Simulation summary

bare m-WO3(001) surface, etch step *OH + *OH → *O + H2O(g) (H2O forming from OH and a neighbouring OH; once the site has reacted with 2 HBr), simulation cell with a 1.08 nm² cross-section parallel to the surface by r2SCAN+rVV10 (remark: not checked against measurements; the initial surface may have a lower form) -> overall reaction energy to the desorbed products 0.68 eV, reaction energy excluding product desorption -0.17 eV
tantalum metal in #136, helium at an interstitial site, most stable position, He coordination: 4 Ta by DFT (r2SCAN) (remark: rough, from a coarse k-mesh) -> Ω_rel 5.4 Å^3
short-circuited metal-insulator-metal stack (metal: Pt(111), insulator: wurtzite Al0.67Sc0.33N(0001)), t = 8 cation planes, chain-ordered alloy with zigzag chains of the less abundant cation, fcc Pt lattice-matched to the film by strain, abrupt single-domain model, 1 ML Mo replacing the outermost electrode plane at the top interface, P toward the top interface by PBEsol with a finer k-mesh on r2SCAN+rVV10 geometries (remark: the same calculation in HSE06 missed its lab check; an electrode reconstructed) -> Schottky barrier for electrons Φ_Bn (P away from the contact) 1.49 eV, electron barrier Φ_e at the interface with positive bound polarization charge 1.21 eV, p-type SBH (polarization away from the interface) 1.26 eV, Schottky barrier for holes Φ_Bp (P toward the contact) 1.54 eV
adsorbed Ir monomer at a type-B step (triangular microfacet) on Os(0001) by DFT (PBEsol) (remark: the same calculation in r2SCAN+rVV10 missed its lab check on metal adatoms) -> atomic adsorption energy at the ascending step edge, relative to the free atom (negative if bound) -7.875 eV